## Os₂Rh [Cmcm]
DFT (PBE) results
mass per unit volume: 18.93 g/cm³
E_hull (compound itself excluded from the hull): 1 meV/atom
atomisation energy per atom: 7.51 eV atom⁻¹
density of states at the Fermi level: 0.72 per eV per atom

## RbBe₂(BO₃)F₂ [R-3c]
r2SCAN meta-GGA results
phonon mean free path at 50% cumulative lattice thermal conductivity at room temperature (BTE, r2SCAN): 5.1 nm
directionally averaged lattice thermal conductivity κ_l at room temperature for a monoisotopic composition (Peierls–Boltzmann equation, r2SCAN): 3.65 W/(m K)
τ_4ph⁻¹/τ_tot⁻¹ for heat-carrying modes (r2SCAN-BTE, T = 300 K): 16 %

## TlGeI3 [R3m]
optB86b-vdW results
formation enthalpy: -0.4 eV atom⁻¹

## BaAu2O4 [I41/a]
r2SCAN meta-GGA results
formation enthalpy: -1.2 eV atom⁻¹